Computed values

We ran DFT (r2SCAN) on an As dopant on a Si site (As_Si) (site 2 of 3) in CoSi4 (space group #152) (1 of 24 replaced) and found that its density of states within about 0.4 eV of the Fermi level is 0.200 states/eV per atom.
When BaCd2 (space group Imma) is calculated with DFT (r2SCAN), the density of states within about 0.4 eV of the Fermi level is 0.748 states/eV per atom.
We ran DFT (LDA) on Fe6CoNi3 (space group #99) and found that its density of states within about 0.4 eV of the Fermi level is 1.256 states/eV per atom, its spin polarisation near the Fermi level is -11.22 % and its largest spin moment on one atom is 2.482 μB.
We ran HSE12 on TiCoNiZn (space group #119) and found that its density of states within about 0.4 eV of the Fermi level is 0.264 states/eV per atom.